Calculated properties

formula & case & theory & remark & O 1s BE (vs. E_vac of the adsorbate-free surface, one-point calibration to experiment) [eV] & O 1s binding energy shift relative to the substrate peak [eV] & initial-state component of the O 1s binding energy shift with respect to the substrate line [eV] & core-hole screening contribution to the O 1s BE shift relative to the substrate signal [eV] \\
\hline
bare a-Al₂O₃ & surface O atom (bonded to 2 Al, and to Al of the adsorbate; 0.3 Å below the adsorbate-free surface's top heavy atom) beside intact adsorbed AlCl3, θ = 0.90 nm⁻² & r²SCAN ΔSCF on r²SCAN+rVV10 geometries & its lab check passed, but had no case like this; one small patch, and a learned potential made the glass; partly dissociated, with a bond stretched by over 18%; a bond of the surface opens & 537.43 & 0.56 & 0.58 & -0.02 \\
amorphous HfO2 with 6.7 OH per nm² & surface O atom (bonded to Hf, and to Nb of the adsorbate; accepting an H bond from O; level with the adsorbate-free surface's top heavy atom) beside intact adsorbed NbCl5, coverage 0.84 per nm² & r²SCAN ΔSCF on r²SCAN+rVV10 geometries & its lab check passed, but had no case like this; one small patch, and a learned potential made the glass; a bond of the surface opens & 535.06 & 0.71 & 0.79 & -0.08 \\